First-principles data

1. Pb6Sn2Te5S3 (space group Cm, no. 8): r²SCAN directional harmonic mean hole mass ⟨1/m_h*⟩⁻¹ 0.209 m_e
2. cadmium(II) chloride (space group Fdd2, no. 43): GGA-PBEsol directional harmonic mean hole mass ⟨1/m_h*⟩⁻¹ 1.253 m_e
3. BeZnCuGaSe4 (space group I-4): HSE directional harmonic mean hole mass ⟨1/m_h*⟩⁻¹ 0.359 m_e, enthalpy of mixing ΔH_mix from the I-42m end members Be2CuGaSe4 and Zn2CuGaSe4 -3.168 meV atom⁻¹
4. CaAgTeF (space group P4/nmm): r²SCAN (remark: doubtful) directional harmonic mean hole mass ⟨1/m_h*⟩⁻¹ 0.502 m_e